Computed values

r²SCAN (VASP, on a learned potential's structure, cutoff ev: 450, mesh ang: 32, semicore: True) gives a Σ3(112) grain boundary in molybdenum with oxygen segregated to interstitial site 1, in a 2-fold cell a segregation energy per defect of -1.52 eV.
DFT (r2SCAN) predicts that substitutional As on Si site 1 of plane 4, with 4 Si nearest neighbors, in sample 3 of an amorphous Pt0.50Si0.50 contact to Si has a volume added by the dopant of 2.75 Å³, an energy left once the dopant is taken out of 0.00091 eV and a volume change left once the dopant is taken out, in size of 0.075 Å³.
hybrid DFT (HSE06) gives Ge hopping along Si⁰-Ge(for Si³⁺)-CH2(for O) at a Si(110)/SiO2 interface, model G (entry 8: Si-Si 2.37 Å, Si-O-Si 130°) at +4.0% strain an energy change in the hop of -0.150 eV.
hybrid DFT (HSE06) predicts that the O–Si(IV)–O migration pathway of silicon at the interface between (110) silicon and SiO2 at a strain of +3.2% (model C, around site 8, 133° and 130° Si–O–Si angles) has a formation energy relative to the atom in crystalline Si of 4.35 eV.